With AM05, we obtain for CoLa2NiSe6 (space group R-3, No. 148) a volume of 20.5 Å³ per atom. Calculations on ScInN2 (space group P4/nmm) with PBEsol on HSE06 bands + SOC (remark: doubtful) yield an electron mobility at 300 K (mean over directions) of 230.2 cm²/(V s), an electron mobility at 300 K (in the basal plane) of 345.4 cm²/(V s), an electron mobility at 300 K (along c) of 0.001 cm²/(V s), an electron mobility at 300 K (in the strained plane, on average) of 345.4 cm²/(V s), a hole mobility at 300 K (mean over directions) of 106.3 cm²/(V s) and a hole mobility at 300 K (in the basal plane) of 158.0 cm²/(V s). As measured, unstrained BP (adamantine, F-43m) has a band gap of 2.0 eV (300 K). With PBE0, we obtain for zinc-blende boron monophosphide (space group F-43m, No. 216) (+2% uniaxial deformation along [110], cell otherwise fixed) a calculated band gap of 2.51 eV. With r²SCAN+D3(BJ), we obtain for InGa3SbAs3 (space group Amm2) (at 2 GPa) a volume of 24.5 Å³ per atom. Calculations on CdPb2SSe2 (space group I4mm, No. 107) with MACE-MPA-0 (machine-learned potential) yield a volume of 27.1 Å³ per atom. With DFT (LDA), we obtain for HfS4Zr (space group P-3m1, No. 164) (biaxial ε∥ = +0.75%, (0001) plane) a volume of 21.1 Å³ per atom. With DFT-PBEsol, we obtain for BaMgGe (space group P4/nmm) a density of states within about 0.2 eV of the Fermi level of 0.110 states/eV per atom. With SevenNet-l3i5 (machine-learned potential), we obtain for Ba2CaO5Sr2 (space group Cm, No. 8) a volume of 18.8 Å³ per atom. With DFT-PBEsol, we obtain for Na2Rh (space group Fm-3m) (at 1 GPa) a net magnetic moment of 0.13 μB per atom. In the lab, CdAl2S4 (tetragonal, I-4) shows a density of 3.062 g/cm³ (calculated from X-ray cell). Calculations on cadmium aluminum sulfide (space group R-3m, No. 166) with r²SCAN+D3(BJ) yield a density of 3.287 g/cm³, a mean distance to the nearest neighbour of 2.274 Å, a lattice constant a of 3.734 Å, a lattice constant c of 36.98 Å and a mean distance from the Cd site to its 6 nearest neighbours of 2.622 Å. With DFT (r2SCAN), we obtain for MoTa7 (space group Cmmm, No. 65) (biaxial ε∥ = -2.4%, (010) plane) a lattice constant a of 6.424 Å, a lattice constant b of 13.52 Å, a lattice constant c of 3.194 Å, a density of 16.32 g/cm³, a mean distance to the nearest neighbour of 2.799 Å and a shortest distance from Mo to its first shell of neighbours of 2.773 Å. Calculations on SrYGa2 (space group Amm2) with SCAN+rVV10 yield a calculated band gap of 0.00 eV.